Calculated properties

crystal  space group  system  method  remark  result
Ge4 Pd3  R-3m, #166  Cd on the Pd site (next to 7 Ge and 1 Pd), on 1 of 12 sublattice sites  vdW-DF-cx  -  density of states within about 0.4 eV of the Fermi level 0.397 states/eV per atom
HfFeRhAl  F-43m  (110) surface, 6.5 Å film  SevenNet-l3i5 (machine-learned potential)  -  surface energy 1.86 J/m²
Ge6 Mo1 V1 W1  Fmm2, #42  (100) face, film thickness 9.3 Å  MS0  -  work function 4.30 eV
BaTiS4  C2/c  (001) surface, 8.3 Å film  HSE06  -  calculated smallest direct gap 2.348 eV
C1 Fe2 Ga2 Y1  P4/mmm, #123  -  HSE06  -  density of states within about 0.4 eV of the Fermi level 0.255 states/eV per atom
ordered Zr0.5Ti0.5AsTe  Imm2, #44  -  PBEsol+DMFT  -  largest lasting moment of a d shell in the paramagnet 0.000 μB; largest instantaneous moment of a d shell 1.607 μB
ordered InP0.5As0.5  Pca21, #29  (110) face, film thickness 10.3 Å  HISS  -  calculated band gap 0.81 eV
Cs3Bi3S3Te2Se  Cm  -  PBEsol  doubtful  hole mass (harmonic mean over directions) 0.671 m_e